1. perovskite SnCdO3, interstitial hydrogen atom: r²SCAN, against HSE06's band edges acceptor level position above Ev 2.57 eV
2. Cu2ZnSiSe4 (Pnma), As on Se's site: a hydrogen-like model (on r²SCAN+rVV10's band mass) (remark: a hydrogen-like estimate) acceptor level position above Ev 0.12 eV, deepest defect level measured from the nearest band edge 0.12 eV
3. Ba2IrTaO6 (Fm-3m), K on Ba's site: r²SCAN, against HSE06's band edges acceptor level position above Ev 0.34 eV, deepest defect level measured from the nearest band edge 0.34 eV
4. Ba2RhTaO6 (barium rhodium tantalum oxide) (Fm-3m, cubic), substitutional potassium on the barium site: r²SCAN, against HSE06's band edges acceptor level position above Ev 0.38 eV, deepest defect level measured from the nearest band edge 0.38 eV
5. Rb3KNb4N8 (rubidium potassium niobium nitride) (P212121, orthorhombic), substitutional zirconium on the niobium site: r²SCAN, against HSE06's band edges acceptor level position above Ev 0.24 eV, deepest defect level measured from the nearest band edge 0.24 eV
6. KTlBr2 (R-3m), interstitial H: r²SCAN+rVV10, against HSE06's band edges acceptor level position above Ev 2.06 eV, deepest defect level measured from the nearest band edge 2.05 eV
7. B1 CaSe, substitutional sodium on the calcium site: r²SCAN, against HSE06's band edges acceptor level position above Ev 0.26 eV, deepest defect level measured from the nearest band edge 0.26 eV
8. maricite-type VMgAgO4, substitutional lithium on the magnesium site: r²SCAN, against HSE06's band edges acceptor level position above Ev 0.77 eV, deepest defect level measured from the nearest band edge 0.77 eV
9. PbThI6 (P-31c), Tl on Pb's site: r²SCAN+rVV10, against HSE06's band edges acceptor level position above Ev 1.25 eV, deepest defect level measured from the nearest band edge 1.25 eV
10. RbYSe2 (rubidium yttrium selenide) (R-3m, rhombohedral), substitutional arsenic on the selenium site: r²SCAN+rVV10, against HSE06's band edges acceptor level position above Ev 1.17 eV
11. Pb3Ta2Nb2O13 (lead tantalum niobium oxide) (Cm, monoclinic), substitutional thallium on the lead site: r²SCAN, against HSE06's band edges acceptor level position above Ev 1.26 eV, deepest defect level measured from the nearest band edge 1.26 eV
12. Ti2ON2 (Iba2, orthorhombic), substitutional aluminum on the titanium site: a hydrogen-like model (on r²SCAN's band mass) (remark: a hydrogen-like estimate) acceptor level position above Ev 0.01 eV, deepest defect level measured from the nearest band edge 0.01 eV